First-principles data

At the PBEsol level, CdSSeTeZn2 (space group I212121, #24) shows a mixing energy relative to CdZn2STe2 and CdZn2SSe2 in the C222 structure of 8.935 meV/atom.